First-principles data

At the DFT-LDA level, CoPt2Ni (space group P2/m) (+2.4% biaxial strain parallel to (001)) shows a density of states within about 0.2 eV of the Fermi level of 1.340 states/eV per atom, a mean Fermi velocity of 2.867 10⁵ m/s, a spin polarisation near the Fermi level of -65.61 %, a largest spin moment on one atom of 1.827 μB, an energy relative to the unstrained cell of 21.83 meV/atom and a mean in-plane stress, positive in tension of 10.87 GPa.
At the MACE-MPA-0 (machine-learned potential) level, ScZn3GaO6 (space group R3m) shows an elastic constant C44 of 41.80 GPa, a Poisson's ratio (Hill average) of 0.343, a longitudinal speed of sound in a polycrystal of 6.496 km/s, a transverse speed of sound in a polycrystal of 3.175 km/s and an elastic Debye temperature of 463.9 K.
At the HSE06 hybrid DFT level, Co4HfNbSi4 (space group Cmmm) (uniaxial [100] strain of +2.4%) shows a lowest optical phonon at the zone centre (negative if imaginary) of 111.9 cm⁻¹.
According to PET-MAD-S 1.6+D3(BJ) (machine-learned potential), AlSbSiS (space group P3m1) has a formation energy of -0.42 eV per atom.